{"formula": "CuMgInTe3", "sg": "I-42d", "xc": "r2SCAN meta-GGA", "net magnetization [μ_B/atom]": 0.00}
{"formula": "Li2ZrTeO6", "sg": "R3", "xc": "PBE0", "net magnetization [μ_B/atom]": 0.00}
{"formula": "MgCoNi", "sg": "Imma", "xc": "revTPSS", "remark": "the magnetic order is undecided", "net magnetization [μ_B/atom]": 0.62}
{"formula": "Mg2Pd4AlSn", "sg": "R-3m", "xc": "r2SCAN meta-GGA", "net magnetization [μ_B/atom]": 0.00}
{"formula": "NiWO4 (nickel tungstate)", "sg": "P2/c", "xc": "r2SCANh", "net magnetization [μ_B/atom]": 0.00}
{"formula": "dolomite-type barium titanium borate", "xc": "r2SCANh", "net magnetization [μ_B/atom]": 0.00}
{"formula": "As2Te", "sg": "P-3m1", "xc": "r2SCAN+D4", "net magnetization [μ_B/atom]": 0.00}
{"formula": "Gd2ZrO5", "sg": "P2_1/c", "xc": "HSE06 hybrid DFT", "remark": "the magnetic order is undecided", "net magnetization [μ_B/atom]": 0.00}
{"formula": "AgCuAl2S4", "sg": "I-4", "xc": "rev-vdW-DF2", "net magnetization [μ_B/atom]": 0.00}
{"formula": "PaSc3Ru3", "sg": "R3m", "xc": "r2SCAN meta-GGA", "net magnetization [μ_B/atom]": 0.00}
{"formula": "elpasolite cesium silver indium chloride", "xc": "r2SCAN meta-GGA", "net magnetization [μ_B/atom]": 0.00}
{"formula": "alpha-zinc pyrovanadate", "xc": "r2SCAN+D4", "net magnetization [μ_B/atom]": 0.00}
{"formula": "KSeH", "sg": "R3m", "xc": "HSE06+D3", "net magnetization [μ_B/atom]": 0.00}
{"formula": "V2MoRu", "sg": "F-43m", "xc": "r2SCAN meta-GGA", "net magnetization [μ_B/atom]": 0.00}
{"formula": "La11Ru4Cd9", "sg": "Cmmm", "xc": "r2SCAN meta-GGA", "remark": "the magnetic order is undecided", "net magnetization [μ_B/atom]": 0.05}
{"formula": "PmHCl2", "sg": "R3m", "xc": "optB86b-vdW", "remark": "4f moments left out", "net magnetization [μ_B/atom]": 0.00}